Calculated properties

Calculations on orthorhombic In₃As₂Sb in Imm2, No. 44 with revTPSS (remark: doubtful: it includes the strain energy of another functional's geometry) yield a formation energy of -0.11 eV per atom.